First-principles data

AlPGeS (space group #156), at the lattice parameters of AlPSiS; rVV10; lowest optical-branch frequency at the BZ center (negative for an imaginary mode) 77.98 cm^-1
MgLu2GeO6 (space group #148); DFT-PBEsol; lowest optical-branch frequency at the BZ center (negative for an imaginary mode) 98.40 cm^-1; ⟨ε_∞⟩ 4.243; isotropic average of the lattice thermal conductivity tensor at room temperature 2.724 W m⁻¹ K⁻¹; phonon thermal conductivity perpendicular to the c-axis at room temperature 3.025 W m⁻¹ K⁻¹; lattice contribution to the c-axis thermal conductivity at room temperature 2.124 W m⁻¹ K⁻¹; mean phonon thermal conductivity κ_ph at room temperature, excluding phonon-isotope scattering 2.737 W m⁻¹ K⁻¹
NiPt2Au9 (space group #12), +1.5% biaxial strain parallel to (001); DFT-r2SCAN; lowest optical-branch frequency at the BZ center (negative for an imaginary mode) 43.09 cm^-1
ordered Mg0.5Hg0.5S0.25Se0.75 (space group #156), -2% biaxial strain parallel to (10-10); PET-OMAD-S (machine-learned potential); lowest optical-branch frequency at the BZ center (negative for an imaginary mode) 16.39 cm^-1
Ag2TeBr6 (space group #148); rVV10; lowest optical-branch frequency at the BZ center (negative for an imaginary mode) 22.39 cm^-1
Ba2TaS2Se2 (space group #139); DFT-HSE06; lowest optical-branch frequency at the BZ center (negative for an imaginary mode) 60.43 cm^-1
CuGaS2 (space group P63/mmc); SevenNet-l3i5 (machine-learned potential); lowest optical-branch frequency at the BZ center (negative for an imaginary mode) 16.30 cm^-1
ordered Ga0.25Al0.75P0.75As0.25 (space group #6); DFT-r2SCAN; lowest optical-branch frequency at the BZ center (negative for an imaginary mode) 85.30 cm^-1